Al6C3SeS2, thin film exposing the (10-10) face, about 10 Å thick ({11-20} on the underlying hexagonal axes); DFT-PBE; ionization energy 4.72 eV
GeSc2Te4 in I-4m2, (100) surface, 11.7 Å film; PET-MAD-S 1.6 (machine-learned potential); surface energy 0.19 J/m²
B2 ruthenium aluminide in Pm-3m, substitutional Si impurity at the Al site, 1 in 16; DFT-PBEsol; substitution energy -0.63 eV
monoclinic CoCu (100) surface in C2/m, 4.0 Å film; vdW-DF-cx (remark: doubtful: it includes the strain energy of another functional's geometry); surface energy 2.45 J/m²
InGaAl2Sb4 in Pm, Ge substituting for Al (site 1 of 2), 1 in 8; DFT-PBE; lattice constant a 7.333 Å; lattice constant b 4.468 Å; lattice constant c 7.777 Å; mean distance from the doped site to its 4 nearest neighbours 2.761 Å; change in volume per atom 0.859 %
WMoN2 in P3m1, In substituting for Mo, 1 in 9; MACE-MPA-0 (machine-learned potential); substitution energy 1.01 eV
HfTiS4 in Cmmm, Zr substituting for Hf, 1 in 4; PET-OMat-S (machine-learned potential); substitution energy 0.07 eV
BaPd2P2 in Fmmm; rev-vdW-DF2; density of states within about 0.4 eV of the Fermi level 0.389 states/eV per atom
cubic TaRu3 in Pm-3m; DFT-PBEsol; lattice constant a 3.854 Å; density 14.04 g/cm³; mean distance to the nearest neighbour 2.725 Å; shortest distance between two atoms 2.725 Å
β-gallium(III) nitride (110) surface, 6.4 Å film; PBE0@PBE; ionization energy 7.06 eV; vs measured: GaN (P63mc): ionisation energy 7.5 eV (p-type; sum of electron affinity and band gap)
tetragonal CuSnO2 in P4mm, isolated sheet, 1 layer; DFT (r2SCAN); density of states within about 0.2 eV of the Fermi level 0.217 states/eV per atom
monoclinic ScIn5Y2N8 in Pm; DFT-PBEsol; volume 12.8 Å³ per atom